Calculated properties

In2CrPuO8 [No. 65] | r²SCAN | electron density-of-states effective mass: 2.4 m₀ | 300 K effective density of conduction-band states NC: 9.3e+19 cm⁻³ | gap to the next-higher conduction band in the same spin channel: 0.12 eV | opposite-spin CB edge relative to the overall CB minimum: 0.93 eV | hole mass: 2.7 m₀ | valence band DOS mass: 1.8 m₀
Sc4CPS2 [No. 10] | r²SCAN | number of electrons in occupied 3p states per S atom: 4.8 | band center ε_3p − EF of occupied S states: -4.77 eV
Ti3TaMn8 [No. 156] | r²SCAN | ωp: 1.73 eV | Fermi-surface rms average of vF: 1.95 ×10⁵ m/s | product of resistivity and mean free path: 33.8 ×10⁻¹⁶ Ω m² | smallest intraband plasma frequency: 1.20 eV | maximum Drude plasma frequency: 2.47 eV | ρλ along the most favorable axis: 17.3 ×10⁻¹⁶ Ω m²
Fe4AlGe [No. 12] | r²SCAN | electric field gradient Vzz at Al: 2.06 ×10²¹ V/m² | Al quadrupolar asymmetry parameter ηQ: 0.06 | magnitude of the Al quadrupole coupling constant: 7.29 MHz | highest ν_NQR(Al): 2.19 MHz | electric field gradient Vzz at Ge: 3.75 ×10²¹ V/m² | Ge quadrupolar asymmetry parameter ηQ: 0.07
La4YPd15 [No. 123] | r²SCAN | density of electronic states at εF: 0.24 per eV per atom
Ba3Sc2O5S [No. 123] | r²SCAN | electron density-of-states effective mass: 0.67 m₀ | 300 K effective density of conduction-band states NC: 1.4e+19 cm⁻³ | energy offset of the second conduction band from the first: 1.46 eV | hole mass: 1.5 m₀ | valence band DOS mass: 3.9 m₀ | VB effective density of states at room temperature: 1.9e+20 cm⁻³
Sc2Zr3Sb3 [No. 193] | r²SCAN | calculated fundamental gap including spin–orbit effects: 0.00 eV
K2Sc2UTe6 [No. 12] | r2SCAN+rVV10 shifted to the HSE06 gap | calculated excess of the optical onset over the energy gap: 0.18 eV | photon energy at which the direct absorption coefficient reaches 10 μm⁻¹: 2.43 eV | α_direct at λ = 589 nm: 0.31 per μm | theoretical maximum power conversion efficiency of a 0.5 μm thick solar cell from direct absorption: 21.5 %
La2RhGe [No. 11] | r²SCAN | ωp: 2.65 eV | Fermi-surface rms average of vF: 3.60 ×10⁵ m/s | product of resistivity and mean free path: 26.9 ×10⁻¹⁶ Ω m² | smallest intraband plasma frequency: 1.69 eV | maximum Drude plasma frequency: 3.40 eV | ρλ along the most favorable axis: 17.1 ×10⁻¹⁶ Ω m²
La2Ir4Sn3Sb [P-4m2] | r²SCAN | ωp: 3.24 eV | Fermi-surface rms average of vF: 4.77 ×10⁵ m/s | product of resistivity and mean free path: 23.0 ×10⁻¹⁶ Ω m² | smallest intraband plasma frequency: 1.39 eV | maximum Drude plasma frequency: 3.84 eV | ρλ along the most favorable axis: 16.4 ×10⁻¹⁶ Ω m²
TmAu4 [I4/m] | r²SCAN | minimum Au–Au interatomic distance: 2.96 Å | Tm–Au nearest-neighbor distance: 2.97 Å
BaLaNi2Sb2 [No. 164] | r2SCAN+rVV10 | ωp: 2.93 eV | Fermi-surface rms average of vF: 4.92 ×10⁵ m/s | product of resistivity and mean free path: 29.3 ×10⁻¹⁶ Ω m² | smallest intraband plasma frequency: 0.48 eV | maximum Drude plasma frequency: 3.57 eV | ρλ along the most favorable axis: 19.8 ×10⁻¹⁶ Ω m²
SrAg2SiSe2S2 [No. 5] | r2SCAN shifted to the HSE06 gap | long-wavelength refractive index: 2.47 | high-frequency dielectric constant ε∞: 6.08 | refractive index n (λ = 589 nm): 2.64 | optical anisotropy Δn in the long-wavelength limit: 0.164 | birefringence (λ = 589 nm): 0.210 | photon energy at which the direct absorption coefficient reaches 1 μm⁻¹: 2.74 eV
Tl3Cd2SnF9 [P-3m1] | r²SCAN | splitting of the top two valence bands: 2.29 eV
schafarzikite-type NiSb2O4 | r2SCAN+U | average Bader volume of Ni: 8.7 Å^3 | average Bader volume of Sb: 22.0 Å^3 | average Bader volume of O: 13.3 Å^3
Y2Mg17Ru4 [I-42m] | r²SCAN | cell volume per atom: 21.4 Å^3/atom